Simulation summary

PBE+D3(BJ) gives CaPb3I8 (space group P-3m1) a second-order elastic constant C$_{44}$ of 6.69 GPa, a maximum phonon frequency at Γ (simulation cell) of 173.7 cm^-1, a mixing enthalpy with respect to P$\bar{3}$m1 PbI$_2$ and P$\bar{3}$m1 CaI$_2$ of 0.078 meV per atom and a Poisson's ratio ν$_H$ in the Hill approximation of 0.281.